Computed values

Calculations on Na3AgCl3Br (Pm-3m, cubic) with DFT-PBEsol yield an alloy formation enthalpy from the Pm-3m parent compounds Na4Cl3Br and Ag4Cl3Br of 14.18 meV per atom, a Poisson's ratio (Voigt–Reuss–Hill average) of 0.306, an aggregate compressional wave velocity VP of 3.817 km s⁻¹, a transverse elastic wave velocity in the polycrystal of 2.018 km s⁻¹ and a Debye characteristic temperature from elastic data of 238.9 K.